r2SCAN+rVV10 gives In2AuAgS4 (space group I-42m) a Vzz at the Ag nucleus of -3.75 ×10²¹ V/m², an electric field gradient asymmetry η at the silver nucleus of 0.00, a Vzz at the In nucleus of 2.23 ×10²¹ V/m², an electric field gradient asymmetry η at the indium nucleus of 0.00, a magnitude of e²qQ/h at the In site of 41.7 MHz and a highest nuclear quadrupole resonance frequency of indium of 6.95 MHz. DFT-r2SCAN predicts that ZnPd6Ni (space group P4/mmm) has a Vzz at the Ni nucleus of 7.57 ×10²¹ V/m², an electric field gradient asymmetry η at the nickel nucleus of 0.00, a magnitude of e²qQ/h at the Ni site of 29.6 MHz, a highest nuclear quadrupole resonance frequency of nickel of 14.8 MHz and a Vzz at the Zn nucleus of 0.02 ×10²¹ V/m². r2SCAN+U gives NiGdO3 (space group R-3c) a Vzz at the Gd nucleus of 16.8 ×10²¹ V/m², an electric field gradient asymmetry η at the gadolinium nucleus of 0.00, a magnitude of e²qQ/h at the Gd site of 517 MHz, a highest nuclear quadrupole resonance frequency of gadolinium of 259 MHz, a Vzz at the Ni nucleus of -0.68 ×10²¹ V/m² and an electric field gradient asymmetry η at the nickel nucleus of 0.00. DFT-r2SCAN gives ordered TiFeCoIn0.5Ga0.5 (space group P-4m2) a Vzz at the In nucleus of 1.39 ×10²¹ V/m², an electric field gradient asymmetry η at the indium nucleus of 0.00, a magnitude of e²qQ/h at the In site of 25.9 MHz, a highest nuclear quadrupole resonance frequency of indium of 4.31 MHz, a Vzz at the Ga nucleus of 0.66 ×10²¹ V/m² and an electric field gradient asymmetry η at the gallium nucleus of 0.00. DFT-r2SCAN predicts that VPbKO4 (space group Pnma) has a Vzz at the V nucleus of -1.22 ×10²¹ V/m², an electric field gradient asymmetry η at the vanadium nucleus of 0.14, a magnitude of e²qQ/h at the V site of 1.53 MHz and a highest nuclear quadrupole resonance frequency of vanadium of 0.327 MHz. DFT-r2SCAN gives Ti5C4O (space group C2/m) a Vzz at the O nucleus of 0.49 ×10²¹ V/m², an electric field gradient asymmetry η at the oxygen nucleus of 0.66, a magnitude of e²qQ/h at the O site of 0.301 MHz and a highest nuclear quadrupole resonance frequency of oxygen of 0.084 MHz. DFT-r2SCAN gives EuC10 (space group Im-3) a Vzz at the Eu nucleus of -5.59 ×10²¹ V/m², an electric field gradient asymmetry η at the europium nucleus of 0.65, a magnitude of e²qQ/h at the Eu site of 122 MHz and a highest nuclear quadrupole resonance frequency of europium of 34.3 MHz. r2SCAN+rVV10 predicts that Au3Cs6HBr2 (space group C2/m) has a Vzz at the H nucleus of -0.008 ×10²¹ V/m², an electric field gradient asymmetry η at the hydrogen nucleus of 0.22, a magnitude of e²qQ/h at the H site of 0.0006 MHz, a highest nuclear quadrupole resonance frequency of hydrogen of 0.0005 MHz, a Vzz at the Br nucleus of -0.62 ×10²¹ V/m² and an electric field gradient asymmetry η at the bromine nucleus of 0.18.